Computed values

According to LDA, a (101̄0) slab of hexagonal cesium magnesium bromide (CsMgBr₃) (P6₃/mmc, hexagonal) (19.6 Å thick layer) has an electron affinity of 2.11 eV.

According to vdW-DF3-opt1, tetragonal Sc₂Pt₁₀SbAs (I4/mmm, tetragonal) has a formation energy of -0.74 eV per atom.

According to MACE-MPA-0+D3(BJ) (machine-learned potential), Ga2GeS (I-42d) has a shear modulus (Hill average) of 23.62 GPa, a Young's modulus (Hill average) of 63.17 GPa, an elastic constant C11 of 95.76 GPa, an elastic constant C12 of 56.15 GPa, an elastic constant C13 of 52.70 GPa and an elastic constant C33 of 74.50 GPa.

At the HSE06+D3 level, hexagonal LaFI₂ (P6₃/mmc, hexagonal) shows a calculated band gap of 3.76 eV.

At the rMS-RPBEl level, orthorhombic strontium manganese nitride (Sr₃MnN₃) (Cmcm, orthorhombic) shows a calculated widest gap near the Fermi level of 0.290 eV and a calculated gap between filled and empty levels of 0.290 eV.

At the DD-RSH-CAM level, S substituting for O (site 3 of 3) in rhombohedral barium manganese oxide (BaMnO₃) (R3m, rhombohedral) (1 out of 18) shows a calculated widest gap near the Fermi level of 2.048 eV, a calculated gap between filled and empty levels of 2.048 eV, a net spin moment of the cell of 6 μB and a largest spin moment on one atom of 3.196 μB.

According to MS0, a (101̄1) slab of rhombohedral Ti₂Pd₂Sn intermetallic (R3̄m, rhombohedral) (7.4 Å thick layer) has a work function of 3.83 eV.

At the LDA level, a neutral C vacancy defect (site 1 of 6) in trigonal VSiC₂ (P3m1, trigonal) (periodic cell with 48 atoms) shows a density of states within about 0.4 eV of the Fermi level of 0.410 states/eV per atom.

At the PBEsol level, Te substituting for Se in rhombohedral silver copper selenide (AgCu₈Se₆) (R3̄, rhombohedral) (1 out of 12) shows a density of states within about 0.4 eV of the Fermi level of 0.486 states/eV per atom.

At the HSE06 level, a (111) thin film of Rh₃Ga intermetallic (approximately 13 Å thick, with Pt on the outermost Ga sites) shows a calculated band gap of 0.00 eV.

At the HSE06 level, a neutral Cr vacancy defect in hexagonal CrNi₃ intermetallic (P6₃/mmc, hexagonal) (periodic cell with 24 atoms) shows a density of states within about 0.4 eV of the Fermi level of 0.397 states/eV per atom, a spin polarisation near the Fermi level of -22.97 %, a net spin moment of the cell of 7.154 μB and a largest spin moment on one atom of 3.557 μB.

According to r2SCAN+D3(BJ)-ATM, a neutral Al vacancy defect in tetragonal CaPtZnAl₂ intermetallic (I4mm, tetragonal) (25-atom cell, chemical potentials of the pure elements) has a formation energy of 1.96 eV.

According to PBEsol, a neutral F interstitial defect in clinopyroxene NaInGe₂O₆ (periodic cell with 40 atoms) has a net spin moment of the cell of 1 μB and a largest spin moment on one atom of 0.616 μB.

According to SCAN+rVV10, neutral Sn on the Pd site (next to 1 In, 4 Mn and 3 Sn) in rhombohedral Mn₂Pd₄InSn intermetallic (R3̄m, rhombohedral) (32-atom cell, chemical potentials of the pure elements) (remark: doubtful: it includes the strain energy of another functional's geometry) has a formation energy of 2.49 eV.

According to LDA, neutral Zr on the Bi site in hexagonal Zr₆GaBi₂ intermetallic (P6̄2m, hexagonal) (periodic cell with 27 atoms) has a density of states within about 0.4 eV of the Fermi level of 0.770 states/eV per atom.

At the r²SCAN level, hexagonal FeCoPt intermetallic (P6̄m2, hexagonal) shows a density of states within about 0.2 eV of the Fermi level of 0.462 states/eV per atom, a mean Fermi velocity of 4.860 10⁵ m/s, a spin polarisation near the Fermi level of -46.75 % and a largest spin moment on one atom of 3.018 μB.

According to PBEsol+U, a (0001) slab of hexagonal americium chloride (AmCl₃) (P6₃/m, hexagonal) (8.2 Å thick layer) has an ionization potential of 7.07 eV.

According to revPBE0, the neutral Mn self-interstitial in monoclinic K₂H₂MnOF₅ (P2₁/m, monoclinic) (periodic cell with 44 atoms) (remark: not the ground state) has a net spin moment of the cell of 23 μB and a largest spin moment on one atom of 4.347 μB.

At the LDA level, a nanosheet of rhombohedral ScSiSe₃ (R3̄, rhombohedral) (1-layer) (remark: doubtful: it includes the strain energy of another functional's geometry) shows a formation energy of -1.03 eV per atom.

According to r²SCAN, C substituting for N (next to 4 In) in triclinic In₂AlNP₂ (P1, triclinic) (1 out of 4) has a substitution energy of 2.17 eV.

According to HISS, the (101) surface of Y4ScS4 (I4/m) (9.1 Å film) (remark: doubtful: it includes the strain energy of another functional's geometry) has a surface energy of 1.11 J/m².

According to r²SCAN, a neutral Mg vacancy defect (site 2 of 4) in monoclinic magnesium cadmium zinc oxide (Mg₄CdZn₃O₈) (Pm, monoclinic) (32-atom cell, chemical potentials of the pure elements) has a formation energy of 8.71 eV.

According to MACE-MPA-0 (machine-learned potential), neutral Ga on the Al site (site 3 of 4) in monoclinic indium gallium aluminum phosphide (In₂GaAl₄P₇) (Cm, monoclinic) (28-atom cell, chemical potentials of the pure elements) has a formation energy of 0.42 eV.

According to r²SCAN, orthorhombic Sr₂Au₄AgZn₃ intermetallic (C222, orthorhombic) has a lattice constant a of 6.546 Å, a lattice constant b of 6.570 Å and a lattice constant c of 10.14 Å.

According to HSE06, a (112̄0) slab of trigonal Hf₂PdNi₃Al₂ intermetallic (P3m1, trigonal) (4.1 Å thick layer) has a work function of 4.34 eV.

At the HSE06 level, Al substituting for Ga in AgCd2GaSe4 (Pm) (1 in 4) (remark: doubtful: it includes the strain energy of another functional's geometry) shows a substitution energy of -0.73 eV.

According to HISS+SOC, orthorhombic OsGa₂ intermetallic (Fddd, orthorhombic) has a calculated widest gap near the Fermi level of 1.482 eV and a calculated gap between filled and empty levels of 1.482 eV.

At the r²SCAN level, the (112̄0) rhombohedral Ga₅PAs₃Sb surface (R3m, rhombohedral) (8.1 Å thick layer) shows an electron affinity of 3.94 eV.

According to PBEsol, orthorhombic lead cadmium tin telluride (PbCdSnTe₃) (Imm2, orthorhombic) has a calculated band gap of 0.00 eV.

According to r2SCAN+D3(BJ), Ga substituting for Sn (site 3 of 3) in trigonal NbSn₃S₇Se (P3m1, trigonal) (1 out of 9) has a density of states within about 0.4 eV of the Fermi level of 0.375 states/eV per atom.

According to mBEEF, tetragonal hafnium cobalt boride (HfCo₂B₂) (I4/mmm, tetragonal) has a density of states within about 0.2 eV of the Fermi level of 0.324 states/eV per atom.

At the PET-OMat-S (machine-learned potential) level, monoclinic Ni₃SiGe₃ (Cm, monoclinic) shows an energy of mixing from Ni3Si4 and Ni3Ge4 in the R-3m structure of -3.407 meV/atom.